Crystal; Symmetry; Theory; Density [g/cm³]; Energy above competing phases [meV/atom]; Cohesive energy [eV/atom]; States at Fermi level [per eV per atom]
Ti3Pd3SiP2; P-62m; r²SCAN; 7.08; 43; 5.15; 0.62